First-principles data

* TaCuAl (Imma): r2SCAN average DOS within approximately ±0.2 eV of the Fermi level 0.484 states/eV per atom
* Pt3Ag2 (P-3m1): r2SCAN+SOC formation energy per atom -0.02 eV atom⁻¹